Simulation summary

r²SCAN+SOC gives electrons in CsPO2F2 [Pnma] a S (600 K, doping 1e+18 cm⁻³) of -500 μV/K, a S (600 K, doping 1e+19 cm⁻³) of -304 μV/K and a S (600 K, doping 1e+20 cm⁻³) of -128 μV/K.
r²SCAN+SOC predicts that holes in orthorhombic KNaSe [#62] has a S (600 K, doping 1e+18 cm⁻³) of 709 μV/K, a S (600 K, doping 1e+19 cm⁻³) of 511 μV/K, a S (600 K, doping 1e+20 cm⁻³) of 316 μV/K and a S (600 K, doping 1e+21 cm⁻³) of 137 μV/K.
r²SCAN+SOC predicts that holes in hexagonal BaPt [#194] (remark: The undoped crystal's own electrons and holes change the coefficient by 10 μV/K or more up to 10²¹ per cm³ at 300 K, up to 10²¹ at 600 K and up to 10²¹ at 900 K, and the second set's often at heavier doping and lower temperature too. Those values, of which some even have their sign reversed, hang on the overlap, and on giving electrons and holes the same relaxation time. HSE06 gives these bands no gap) has a S (600 K, doping 1e+18 cm⁻³) of -15 μV/K, a S (600 K, doping 1e+19 cm⁻³) of -15 μV/K, a S (600 K, doping 1e+20 cm⁻³) of -11 μV/K and a S (600 K, doping 1e+21 cm⁻³) of 27 μV/K.
HSE06+SOC gives electrons in the conduction band of trigonal Rb3NaBe2F8 [#164] a S (600 K, doping 1e+18 cm⁻³) of -499 μV/K, a S (600 K, doping 1e+19 cm⁻³) of -303 μV/K and a S (600 K, doping 1e+20 cm⁻³) of -128 μV/K.
HSE06+SOC predicts that electrons in the conduction band of tetragonal K2MgCl4 [#139] has a S (600 K, doping 1e+18 cm⁻³) of -468 μV/K, a S (600 K, doping 1e+19 cm⁻³) of -274 μV/K and a S (600 K, doping 1e+20 cm⁻³) of -107 μV/K.
HSE06+SOC predicts that electrons in Ge2OF5 [C2/m] has a S (600 K, doping 1e+18 cm⁻³) of -510 μV/K, a S (600 K, doping 1e+19 cm⁻³) of -314 μV/K and a S (600 K, doping 1e+20 cm⁻³) of -136 μV/K.
HSE06+SOC predicts that holes in Pd3Ga7 [Im-3m] has a S (600 K, doping 1e+18 cm⁻³) of 2 μV/K, a S (600 K, doping 1e+19 cm⁻³) of 2 μV/K, a S (600 K, doping 1e+20 cm⁻³) of 2 μV/K and a S (600 K, doping 1e+21 cm⁻³) of 1 μV/K.
r²SCAN+SOC gives holes in orthorhombic C4H6ClLiN2 [#29] a S (600 K, doping 1e+18 cm⁻³) of 742 μV/K, a S (600 K, doping 1e+19 cm⁻³) of 544 μV/K, a S (600 K, doping 1e+20 cm⁻³) of 344 μV/K and a S (600 K, doping 1e+21 cm⁻³) of 135 μV/K.